DFT results

HSE06 on r2SCAN geometries predicts that an O atom (neighbours Ga at 1.81 Å (which has 2 O), Zn at 1.95 Å (4 O), Zn at 1.96 Å (4 O); 2.84 Å from the defect) at an O vacancy holding one H (charge -1; as H on metal; the missing O was bonded to 2 Ga and 1 Zn; nearest metals Ga at 1.7 Å, Ga at 1.8 Å, Zn at 3.1 Å, Zn at 3.3 Å and In at 3.4 Å) in low-density a-InGaZnO4 (ρ = 5.24 g/cm³) (remark: such values missed their lab check; a learned potential made the glass; metals trap two of the electrons, and in HSE06 such forms are almost never as stable as charge +1) has a ¹⁷O quadrupole coupling C_Q (eQV_zz/h) of -4.39 MHz and a η_Q of 0.65.